DFT results

Within SOGGA, a thin (101)-oriented layer of CaLa2O2 (film thickness ~12 Å, plane indexed on the ordered lattice) is found to have a work function φ of 2.1 eV.

The (100) surface of CaIrFeGe2 (I-4m2) (6.1 Å film) was studied in DFT-r2SCAN, where its work function φ equals 4.0 eV.

The (100) surface of YSc2ZrSb2 (I4mm) (6.2 Å film) was studied in DFT-PBEsol, where its work function φ equals 3.4 eV.

The (110) surface plane of Rh2NiGe (Fm-3m, no. 225) (4.2 Å thick) was studied in DFT-PBEsol, where its work function φ equals 4.9 eV.

Within DFT-HSE06, the (101) surface of Fe8N (I4/mmm) (4.1 Å film) (remark: doubtful) is found to have a work function φ of 4.6 eV.

A thin (11-20)-oriented layer of LaAg2Zn (around 11 Å in thickness, indices relative to the ordered structure's axes, outermost Ag exchanged for Li) was studied in BEEF-vdW, where its work function φ equals 3.3 eV.

The (110) surface plane of Co4AgAl5 (P4/mmm, no. 123) (4.0 Å thick) was studied in r²SCAN+rVV10, where its work function φ equals 4.8 eV.

A thin (10-10)-oriented layer of LuAgSn (ca. 8 Å thick) was studied in DFT-r2SCAN, where its work function φ equals 4.6 eV.

The (11-20) surface plane of La2Ni3Ge (P-6m2, no. 187) (4.1 Å thick) was studied in DFT-PBEsol, where its work function φ equals 3.7 eV.

Within DFT-r2SCAN, the (110) surface plane of FeZn (P4/mmm, no. 123) (10.7 Å thick) is found to have a work function φ of 4.4 eV.

Within r²SCAN+D3(BJ), the (100) surface plane of Mo3IrPt2 (P2/m, no. 10) (14.6 Å thick) is found to have a work function φ of 5.1 eV.

Within DFT-HSE06, a thin (0001)-oriented layer of Ag4Cu (t_film ≈ 11 Å, surface ∥ parent {111}_cubic) is found to have a work function φ of 4.5 eV.

Within r²SCAN+SOC, the (100) surface plane of Zr2Zn3 (Fdd2, no. 43) (9.3 Å thick) is found to have a work function φ of 3.8 eV.

The (100) surface of ScNi2Al2 (P4/nmm) (3.8 Å film) was studied in HSE12s, where its work function φ equals 3.9 eV.

Within DFT-PBEsol, the (100) surface of LaRu2Ge2 (I4/mmm) (8.5 Å film) is found to have a work function φ of 4.2 eV.

The (311) surface of Ni3Si (Pm-3m) (4.2 Å film) was studied in DFT (LDA), where its work function φ equals 5.1 eV.

Within DFT-HSE06, the (010) surface plane of Hf5C4N (Immm, no. 71) (9.2 Å thick) is found to have a work function φ of 3.4 eV.

The (110) surface plane of AuCu2Zn (Pmm2, no. 25) (8.7 Å thick) was studied in DFT-HSE06, where its work function φ equals 4.8 eV.

Within DFT (LDA), a thin (110)-oriented layer of Rh4Pt5 (around 12 Å thick, {100} surface in the parent cubic setting, substitutional Ni on the outermost Pt sites) is found to have a work function φ of 4.9 eV.

The (010) surface plane of HfZr2Rh3 (Immm, no. 71) (8.7 Å thick) was studied in DFT-HSE06, where its work function φ equals 4.1 eV.

A 2D form of WReS4 (Pmmn, no. 59) (layer count 3) was studied in HSEsol, where its work function φ equals 4.4 eV.

Within DFT-HSE06, the (001) surface plane of V7W2Mo2 (C2/m, no. 12) (17.1 Å thick) is found to have a work function φ of 4.2 eV.

The (010) surface plane of Ba2Au6AgZn (C2/m, no. 12) (13.8 Å thick) was studied in DFT-HSE06, where its work function φ equals 3.9 eV.

Within DFT-r2SCAN, the (101) surface plane of La4PdZn (P4/mcc, no. 124) (9.3 Å thick) is found to have a work function φ of 2.8 eV.